DFT results

We ran SCAN+rVV10 on TaP (space group I4$_1$md, no. 109) (ε_[001] = +1%, uniaxial) and found that its energy difference ΔE with respect to the unstrained lattice is 0.954 meV/atom and its uniaxial stress (+ tensile, − compressive) is 1.895 GPa. When Mn2FePd6 (space group Fmmm) (+1.5% shear strain between [100] and [010]) is calculated with MACE-MPA-0 (machine-learned potential) (remark: not the ground state), the energy difference ΔE with respect to the unstrained lattice is 0.887 meV/atom and the τ is 1.257 GPa. When B$_6$PBi$_3$Sb$_2$ (space group P3m1, no. 156) (ε_[1$\bar{1}$00] = +2.4%, uniaxial) is calculated with vdW-DF2, the energy difference ΔE with respect to the unstrained lattice is 4.672 meV/atom and the uniaxial stress (+ tensile, − compressive) is 3.153 GPa. We ran PET-OMat-S (machine-learned potential) on TiAl3-type InPd$_3$ (space group I4/mmm, no. 139) (-1% isotropic strain within the (001) plane) and found that its energy difference ΔE with respect to the unstrained lattice is 1.046 meV/atom and its mean in-plane normal stress in the tension-positive convention is -0.997 GPa.